Task: estimate the WC result for antiperovskite Ti₃AlC (+1.5% axial strain in the [110] direction).
Answer: D(E) averaged from about 0.2 eV below to about 0.2 eV above E_F 0.616 states/eV per atom